Simulation summary

Al2Ga4NP3As2 (Pm)
functional: PBE0
remark: doubtful: it includes the strain energy of another functional's geometry
energy of mixing ΔE_mix (reference states: Ga6NP3As2 and Al6NP3As2, both in space group Pm): 1.244 meV/atom